CoAu7 (I4/mmm), constrained to the CoPd7 lattice
functional: vdW-DF2
net magnetization: 0.16 μB/atom

FeCo2Ni9 (P4/mmm)
functional: DFT-PBEsol
net magnetization: 0.95 μB/atom

Fe2PtPd (Pmmm)
functional: N12
net magnetization: 1.57 μB/atom

Mn2Al3Ga3 (Cmm2)
functional: hybrid DFT (HSE06)
net magnetization: 0.77 μB/atom

PrTiGe (P4/nmm), (100) in-plane biaxial strain of +2.4%, no out-of-plane cell relaxation
functional: DFT-PBEsol
remark: doubtful: the cells may be in different spin or electronic states, so their differences needn't come from the stated change
net magnetization: 0.96 μB/atom

MnRu2As (P4/mmm), spiral order, spins rotating in 120° steps
functional: DFT-PBEsol
net magnetization: 0.00 μB/atom

SrCoSb (P63/mmc), constrained to the SrPdSb lattice
functional: rVV10
net magnetization: 0.46 μB/atom

FeCoPt (Pnma), on the lattice of FeCoNi
functional: DFT (r2SCAN)
net magnetization: 1.60 μB/atom